Calculated properties

Compound, System, Functional, Remark, Arrhenius Ea of the reaction from the adsorbed state at 250 °C [eV], log10 of the rate constant from the adsorbed state in s⁻¹ at 250 °C, log10(k_rev/s⁻¹) at 250 °C, log10 of the probability of reaction per gas-surface collision at 250 °C
amorphous SiO2 with 4.1×10¹⁴ OH/cm², "reaction [C4H10O3P]* + Ru(tmm)(CO)3 → [C4H10O3P]Ru(tmm)(CO)2* + CO (Ru(tmm)(CO)3 = tricarbonyl(trimethylenemethane)ruthenium) at a full inhibitor layer of butylphosphonic acid (bound by BuPO3H2 + OH* → PC4H10O3* + H2O; 3.4 per nm²), 1.45 nm² surface unit cell, gas-phase pressure of 10 Pa", transition-state theory on rev-vdW-DF2//r2SCAN+rVV10, not checked against measurements; an unconfirmed saddle; one patch of a glass that a learned potential made; the slab has a lower form; with estimated vibrations, 1.84, -5.8, 7.6, -19.2